Q: What does MS2 give for PbTeWO6 (P3) (remark: doubtful: it includes the strain energy of another functional's geometry)?
A: The formation energy from the elements is -1.56 eV per atom.

Task: estimate the DFT (PBEsol) result for Ba₄Mg₃Zn (P4/mmm) (+1.2% (001) biaxial strain).
Answer: D(E) averaged from about 0.2 eV below to about 0.2 eV above EF 0.822 states/eV per atom, strain energy per atom 0.997 meV per atom and ⟨σ∥⟩ (tension positive) 0.304 GPa

Q: What does DFT (r2SCAN) give for Fe4Ir2GaSn (P-4m2)?
A: The net magnetization is 1.44 μ_B/atom.

Task: estimate the MACE-MPA-0 (machine-learned potential) result for AuRhGeS₄ (Imma).
Answer: formation energy from the elements -0.27 eV per atom